Simulation summary

r²SCAN ΔSCF on r²SCAN+rVV10 geometries run on clean Cu(111), surface Cu atom (bonded to H and 9 Cu, and to Ge of the adsorbate; 0.1 Å above the adsorbate-free surface's top heavy atom; one of 2 alike) beside the adsorbed product of the step GeH4 → GeH3* + H*, coverage = 1.14/nm2 (remark: its lab check passed, but had no case like this; the product may have lower forms) finished: Cu 2p3/2 core-level binding energy (CLBE, Fermi-level reference, aligned to one measured peak) = 932.83 eV, ΔEB(Cu 2p3/2) relative to the substrate line = 0.02 eV, initial-state Cu 2p3/2 chemical shift referenced to the substrate signal = 0.00 eV, relaxation contribution to the Cu 2p3/2 chemical shift with respect to the substrate peak = 0.02 eV